Simulation summary

DFT-LDA run on In3AlN3P(010) slab [No. 8], 10.7 Å thick finished: E_vac − E_VBM = 4.84 eV
optB86b-vdW run on Zr5Ru [P4/mmm], Hf substituting for Zr (site 3 of 3), 1 in 20 finished: DOS within ~0.4 eV of EF = 1.157 states/eV per atom